Calculated properties

Crystal; Space group; Method; Formation enthalpy [eV per atom]; observed
Cd2ZnSe3; Imm2; HSE06 hybrid DFT; -0.79; -
Th3Te; Pbcm; DFT (PBEsol); -0.41; -
ordered Ta4Se0.5S0.5; C2/m; r2SCAN meta-GGA; -0.36; -
Cu2CdSnTe4; I-42m; r2SCAN+rVV10; -0.24; -
K3Fe2Co10As36; P-3; r2SCAN meta-GGA; -0.30; -
YWN3; C2/c; r2SCAN meta-GGA; -1.21; -
Ti2PtBN; R-3m; r2SCAN meta-GGA; -1.30; -
Ti10Si3B17; P-3m1; r2SCAN meta-GGA; -0.96; -
ordered CsRbBa0.5Sr0.5ThO4; P2; r2SCAN meta-GGA; -2.77; -
HoPt3; Pm-3m; r2SCAN meta-GGA; -1.14; -
PdSb18Te9; P2/m; r2SCAN+rVV10; -0.06; -
LaNi2Zn3; Amm2; r2SCAN meta-GGA; -0.31; -
NbIr5Sn2; I4/mmm; r2SCAN meta-GGA; -0.20; -
Ti4VC2N3; C2/m; r2SCAN meta-GGA; -1.47; -
boron subphosphide; R-3m; HSE06+D3; -0.33; "formation enthalpy = -129.7 kJ/mol (298 K, from white phosphorus; uncertainty up to 25 kcal/mol; assumed Debye temperature used, vapour equilibrium)"
CsTa8Te12; P-1; vdW-DF-cx; -0.38; -
Ge2WN4; P63/mmc; r2SCAN meta-GGA; -0.34; -
HgIn4Ge4Si5As6; Cc; r2SCAN meta-GGA; -0.09; -
SbSF; Pna21; r2SCAN+rVV10; -1.24; -
K4Ti9Sb6Te6; R-3m; r2SCAN+rVV10; -0.76; -
Ca(BF4)2; I-4m2; PBE0; -3.36; -
Ti4Sb2Se3S8; P3; r2SCAN+rVV10; -1.11; -
ZnCN2; I-4m2; HSE06 hybrid DFT; -0.09; -
Cu2CoMnO4; P2/m; r2SCAN+U; -1.26; -
strontium gallate; P21; HSE06 hybrid DFT; -2.32; -
RbGaPo2; C2/c; HSE06 hybrid DFT; -0.65; -
MnCoPtSn; Pmmn; r2SCAN meta-GGA; -0.35; -
Ti3C; P-6m2; r2SCAN meta-GGA; -0.52; -
CsSrRu4As4; Cmmm; r2SCAN meta-GGA; -0.57; -
Th2Co3Ga; P63/mmc; r2SCAN meta-GGA; -0.16; -
WFe42Ge13As2; I4mm; r2SCAN meta-GGA; -0.05; -
Ba16LaCu7TaTe7O48; P4/mmm; r2SCAN+U; -2.25; -